1. SnSi4O9 (space group C2, #5): GGA-PBEsol orientationally averaged effective hole mass (harmonic average) 2.831 m₀, polycrystalline shear modulus in the Voigt-Reuss-Hill approximation 65.24 GPa, E_Hill 166.8 GPa, Poisson's ratio from the Hill-averaged bulk and shear moduli 0.278, longitudinal acoustic velocity (polycrystalline average) 7.284 km s⁻¹
2. K4OCl2 (space group I4/mmm, #139): GGA-PBEsol (remark: doubtful) orientationally averaged effective hole mass (harmonic average) 1.405 m₀
3. Sr3Ag2Mg2P4 (space group P-3m1, #164): GGA-PBEsol (remark: doubtful: the gap is so narrow that the bands may be inverted) orientationally averaged effective hole mass (harmonic average) 0.132 m₀
4. Sn3P4 (space group P-43m): GGA-PBEsol orientationally averaged effective hole mass (harmonic average) 0.373 m₀, polycrystalline shear modulus in the Voigt-Reuss-Hill approximation 29.31 GPa, E_Hill 71.74 GPa, C11 69.54 GPa, C12 30.21 GPa
5. MgZn4Se2Te3 (space group R3m, #160): PBEsol+D3(BJ) orientationally averaged effective hole mass (harmonic average) 0.231 m₀
6. Ba3SiSeS3O (space group R3m, #160): GGA-PBEsol (remark: doubtful: two programs disagree under PBEsol) orientationally averaged effective hole mass (harmonic average) 1.085 m₀
7. ZnSiN2 (space group R3m): r2SCAN+D3(BJ) orientationally averaged effective hole mass (harmonic average) 0.691 m₀
8. B7NP6 (space group I-4m2, #119): r²SCAN orientationally averaged effective hole mass (harmonic average) 0.303 m₀
9. SiCO4 (space group P1, #1): GGA-PBEsol (remark: doubtful) orientationally averaged effective hole mass (harmonic average) 4.013 m₀
10. SrScTe3 (space group C2/m): MVS (remark: doubtful) orientationally averaged effective hole mass (harmonic average) 0.547 m₀
11. La4SeS3Cl4 (space group Pm): HSE orientationally averaged effective hole mass (harmonic average) 0.754 m₀, polycrystalline shear modulus in the Voigt-Reuss-Hill approximation 29.16 GPa, E_Hill 75.54 GPa, highest Γ-point phonon frequency of the simulation cell 263.3 1/cm, mixing energy relative to LaSeCl and LaSCl in the Pnma structure 3.652 meV per atom, Poisson's ratio from the Hill-averaged bulk and shear moduli 0.295
12. Ba3Sc2WO9 (space group P-3m1, #164): LDA orientationally averaged effective hole mass (harmonic average) 1.181 m₀
13. MgZn2Se3 (space group P3m1, #156): rSCAN orientationally averaged effective hole mass (harmonic average) 0.350 m₀
14. Mg5SeS2Te2 (space group Imm2, #44): MS0 orientationally averaged effective hole mass (harmonic average) 0.585 m₀, mixing energy relative to Mg5Se3Te2 and Mg5S3Te2 in the Imm2 structure 1.022 meV per atom
15. BaSnWO6 (space group P312, #149): MS-PBEl (remark: doubtful) orientationally averaged effective hole mass (harmonic average) 2.219 m₀
16. BeZn4Se3Te2 (space group Imm2, #44): optB88-vdW+U orientationally averaged effective hole mass (harmonic average) 0.289 m₀
17. Rb2HfCl2Br4 (space group C2/m, #12): mTASK (remark: doubtful) orientationally averaged effective hole mass (harmonic average) 1.519 m₀
18. BaSrCa2Ge2 (space group Pmn2_1, #31): r²SCAN orientationally averaged effective hole mass (harmonic average) 0.659 m₀
19. Fr2LiScBr2Cl4 (space group I4/mmm, #139): TASK (remark: doubtful) orientationally averaged effective hole mass (harmonic average) 1.491 m₀
20. Cd3Sc3As3SeS2 (space group Cm, #8): mBEEF (remark: doubtful) orientationally averaged effective hole mass (harmonic average) 1.847 m₀
21. Zn4SeTe3 (space group R3m, #160): TASK orientationally averaged effective hole mass (harmonic average) 0.289 m₀
22. K2Na2ZrS3Se (space group Cm, #8): GGA-PBEsol (remark: doubtful) orientationally averaged effective hole mass (harmonic average) 3.624 m₀
23. Sn2Zn2Se3Te (space group Cm, #8): LDA (remark: doubtful: the gap is so narrow that the bands may be inverted) orientationally averaged effective hole mass (harmonic average) 0.625 m₀
24. PbCdSe2 (space group R3m): LDA orientationally averaged effective hole mass (harmonic average) 0.683 m₀, polycrystalline shear modulus in the Voigt-Reuss-Hill approximation 11.74 GPa, E_Hill 32.24 GPa, C11 56.62 GPa, C12 34.16 GPa
25. CsLiSnBr4Cl2 (space group C2, #5): rev-vdW-DF2 (remark: doubtful) orientationally averaged effective hole mass (harmonic average) 3.962 m₀
26. PbSi4C5 (space group Imm2, #44): LDA orientationally averaged effective hole mass (harmonic average) 0.645 m₀
27. Ba4Mg2BiAsSb2 (space group Pm): GGA-PBEsol orientationally averaged effective hole mass (harmonic average) 0.610 m₀
28. CaWS4 (space group I4_1/a, #88): GGA-PBEsol orientationally averaged effective hole mass (harmonic average) 1.153 m₀, polycrystalline shear modulus in the Voigt-Reuss-Hill approximation 13.23 GPa, E_Hill 35.92 GPa, C11 70.19 GPa, C12 33.82 GPa
29. Pb5S3Se2 (space group R-3m, #166): BEEF-vdW (remark: doubtful) orientationally averaged effective hole mass (harmonic average) 0.173 m₀
30. NaIrSe2 (space group P-3m1, #164): LDA orientationally averaged effective hole mass (harmonic average) 0.887 m₀
31. MgGeSe2 (space group P-3m1): r²SCAN orientationally averaged effective hole mass (harmonic average) 0.758 m₀
32. In5AlP4As2 (space group P3m1, #156): LDA (remark: doubtful: the gap is so narrow that the bands may be inverted) orientationally averaged effective hole mass (harmonic average) 0.077 m₀